DFT results

When SrBaCu2As2 (P-3m1) is calculated with PET-OMat-S (machine-learned potential), the energy of formation is -0.8 eV per atom. We ran r2SCAN on TaHf3C (Pm-3m) and found that its energy of formation is -0.3 eV per atom. When AlPSe3 (C2/m) is calculated with N12 (remark: doubtful: it includes the strain energy of another functional's geometry), the energy of formation is -0.3 eV per atom. We ran PET-OMAD-S (machine-learned potential) on Nb5V (C2/m) and found that its energy of formation is 0.0 eV per atom. When Cu2Ag2Li (Cmcm) is calculated with PET-MAD-S 1.6 (machine-learned potential), the energy of formation is 0.0 eV per atom. We ran PET-MAD-S 1.6+D3(BJ) (machine-learned potential) on ordered InAlTe1.5S1.5 (Cm) and found that its energy of formation is -0.7 eV per atom. We ran r2SCAN on Zn6AuAg2Hf3 (Immm) and found that its energy of formation is -0.1 eV per atom. We ran WC on InRbO2 (R-3m) and found that its energy of formation is -1.6 eV per atom.